Simulation summary

CdZn2TeSe2 [Cmc21], (110) surface by r2SCAN+rVV10 → IP 5.81 eV
thallous sulfide (Tl$_2$S) [P6$_3$/mmc] by r2SCAN+rVV10 → enthalpy of formation -0.39 eV/atom; vs lab value: Tl2S (anti-CdI2 type): formation enthalpy = -97 kJ/mol
SrAcFeTaO6 [P21] by r2SCAN+U → net magnetization 0.00 μB/atom
ScTaS4 [P2/c], no spin by r2SCAN+rVV10 → cell volume per atom 21.3 Å³ per atom
NiPd5Hg4 [P4/m] by r2SCAN → cell volume per atom 16.6 Å³ per atom
CoScZrO5 [Cc] by r2SCAN+U → cell volume per atom 11.0 Å³ per atom
GaTiN [P3m1] by r2SCAN → enthalpy of formation -1.07 eV/atom
Mg$_7$NiMn$_6$O$_{14}$ [R$\bar{3}$] by r2SCAN+U → enthalpy of formation -2.44 eV/atom
VWC$_2$ [P6$_3$/mmc] by r2SCAN → bulk modulus B$_0$ 342 GPa
NiMnTe [F$\bar{4}$3m] by r2SCAN → cell volume per atom 17.9 Å³ per atom
MnZrSe$_3$ [P2$_1$/m] by r2SCAN+rVV10 → net magnetization 0.00 μB/atom
Ni$_2$Pd$_4$Ag [I4/mmm] by r2SCAN → volumetric mass density 10.94 g cm⁻³, signed distance to the hull of all other phases (positive above) 21 meV/atom, crystal binding energy relative to isolated atoms 4.10 eV/atom, electronic DOS g(E$_F$) 0.88 per eV per atom
gallium orthophosphate (GaPO$_4$) [P$\bar{4}$3m] by r2SCAN → shear modulus μ 70 GPa, Young's modulus E 192 GPa
Fe$_4$CoB$_3$ [I4/mcm], double counting: fixed, bands: r2scan, kelvin: 600 by r2SCAN+DMFT at 600 K with a fixed double counting, paramagnetic → band gap of the paramagnetic state from DMFT 0.0 eV, largest long-time local moment (z component, paramagnetic DMFT) 0.56 μ_B, maximum root-mean-square z component of the instantaneous local moment in DMFT 1.82 μ_B
AgV$_2$O$_5$ [Pnma] by r2SCAN+U → enthalpy of formation -2.01 eV/atom
Sc2CHF [P-3m1] by r2SCAN+rVV10 → enthalpy of formation -1.75 eV/atom